{"formula": "titanium orthosilicate", "sg": "P2", "xc": "SevenNet-l3i5+D3(BJ) (machine-learned potential)", "remark": "without LO-TO splitting", "highest-frequency Γ mode without LO–TO splitting [1/cm]": 1067}
{"formula": "ordered Sn0.75Si0.25O2", "sg": "C2/m", "case": "in the unit cell of Ge3SiO8", "xc": "GGA-PBE", "remark": "without LO-TO splitting", "highest-frequency Γ mode without LO–TO splitting [1/cm]": 936}